formula  case  functional  remark  quadrupole coupling C_Q of ¹⁷O [MHz]
amorphous-phase Ga2O3  O atom (bonded to 3 Ga; 3.54 Å from the defect) at an O vacancy (charge 0; the missing O was bonded to 3 Ga; nearest metals Ga at 1.4 Å, Ga at 1.6 Å, Ga at 2.1 Å, Ga at 3.0 Å and Ga at 3.4 Å)  HSE06 on r2SCAN geometries  such values missed their lab check; a learned potential made the glass  4.83